Computed values

DFT (PBEsol) predicts that the Fe-Co compound FeCo3 (space group P2/m) has a net magnetic moment μ of 1.81 μ_B/atom. hybrid DFT (HSE06) gives the (11-20) face of In2AlAs2Sb (space group P3m1) (8.7 Å film) a calculated lowest direct bandgap of 1.645 eV. r²SCAN+D4 gives the (11-20) face of Li4CaMgSi2 (lithium calcium magnesium silicide) (space group R3m) (11.2 Å film) (remark: doubtful: it includes the strain energy of another functional's geometry) a surface energy σ of 0.81 J/m2. PBE+rVV10L gives the (110) face of zinc-blende BAs (20.4 Å film) (remark: doubtful: it includes the strain energy of another functional's geometry) a surface energy σ of 1.70 J/m2. SevenNet-0 (machine-learned potential) predicts that an O-on-N substitution (next to 3 Hf and 3 Ti) in HfTi3N4 (hafnium titanium nitride) (space group R-3m) (1 in 16) has a substitution energy E_sub of -1.29 eV. DFT (PBEsol) gives SnSiGe2O8 (space group Imm2) an average electron effective mass of 0.25 m_0. revPBE predicts that the (010) face of Mn3S2Se (space group Immm) (4.9 Å film) has a DOS within ~0.2 eV of EF of 0.675 states/eV per atom, a spin polarization near the Fermi level of 0.55 % and a maximum local spin moment of 3.810 Bohr magnetons. DFT (PBE) predicts that CdHg3Te4 (cadmium mercury telluride) (space group P-43m) has a highest zone-center phonon frequency of the computed cell of 132.2 1/cm and a mixing enthalpy with respect to F-43m HgTe and F-43m CdTe of 3.195 meV atom⁻¹.